| formula | symmetry | system | theory | remark | result | experimental value |
|---|---|---|---|---|---|---|
| trigonal HfSeTe | P3m1 | atomically thin sheet, 1L | optB88-vdW | doubtful: it includes the strain energy of another functional's geometry | energy of formation -1.02 eV per atom | - |
| monoclinic Fe₃Ni₂ | C2/m | - | SevenNet-0 (machine-learned potential) | - | volume 11.4 Å³ per atom | - |
| rutile HfO2 | P42/mnm | - | revPBE | - | theoretical smallest direct gap 3.999 eV | HfO2 (phase not stated): smallest direct gap 5.9 eV |
| WTiO4 | Imm2 | (100) surface, 8.0 Å film | r2SCAN | doubtful: it includes the strain energy of another functional's geometry | surface energy 0.64 J/m² | - |
| orthorhombic ordered Hf₀.₅Ti₀.₅GeO₄ | Immm | - | LDA | - | volume 10.2 Å³ per atom | - |
| monoclinic SnHfGeSiO₈ | P2 | - | SevenNet-0 (machine-learned potential) | - | volume 10.5 Å³ per atom | - |
| monoclinic As₂SSe₂ | Cm | atomically thin sheet, layer count 2 | HSE06@PBE | doubtful | electron affinity 4.04 eV | - |
| Cd3ZnSe2Te2 | P3m1 | Ga substituting for Zn, 1 in 4 | revPBE | doubtful: the moment doesn't fit the electron count, so bands are partly filled on this k-mesh | net spin moment of the cell 0.561 μB; largest spin moment on one atom 0.118 μB | - |
| zinc-blende TlBi | - | (110) surface, 19.4 Å thick film | PBEsol | doubtful: the cells may differ in a second way, such as a distortion that only some of them made, so their differences needn't come from the stated change | surface energy 0.23 J/m² | - |
| trigonal ordered Ge₀.₂₅Si₀.₇₅ | P3m1 | neutral Ge-on-Si antisite (site 6 of 9), 36 atoms/cell | HSE06@PBE | - | theoretical widest gap near the Fermi level 0.730 eV; theoretical gap between filled and empty levels 0.730 eV | - |
| monoclinic Sn₂GeSe₆ | C2/m | atomically thin sheet, layer count 2 | r2SCAN | - | theoretical smallest direct gap 0.591 eV | - |
| MoC | - | film with its surfaces parallel to the (11-20) planes, around 7 angstroms thick, outermost carbon swapped out for germanium | r2SCAN | - | work function 4.74 eV | - |